Calculated properties

| formula | theory | remark | energy gap to the next level [meV] |
|---|---|---|---|
| Si with 4×10¹³ cm⁻³ Al at +0.6% strain | VASP (PBEsol) | the next with an even envelope | 28.7 |